[DFT (r2SCAN)] In₂Hf₅ (C2/m), (100)-oriented surface, film 12.6 angstroms in thickness: specific surface energy = 1.94 J/m^2